Fe4Pt3Pd in Pmmm
functional: HSE06 hybrid DFT
calculated band gap: 0.0 eV